* tetragonal Ag2ZnIn (I4/mmm, tetragonal), (1 0 0)-oriented surface, 6.2 Å slab: r²SCAN mean distance to the nearest neighbour 2.857 Å, distance between the film's outermost nuclei 4.488 Å, shortest distance between two atoms 2.818 Å